Calculations on the mercury zinc telluride Hg3ZnTe4 (space group Amm2) with DFT (r2SCAN) yield an atomic volume of 34 Å^3/atom.

With PET-MAD-S 1.6 (machine-learned potential), we obtain for Tl2GeSe3 (space group P-1) an atomic volume of 30 Å^3/atom.